Simulation summary

| Formula | Symmetry | Method | Remark | Energy relative to the P213 structure [meV/atom] |
|---|---|---|---|---|
| CoSi | P63/mmc | SCAN | doubtful: it includes the strain energy of another functional's geometry | 283.6 |